Calculated properties

BiGaTe3 (space group P2_1/m, monoclinic) by r²SCAN+rVV10 (remark: elastically unstable) -> elastic stiffness C46 -0.8 GPa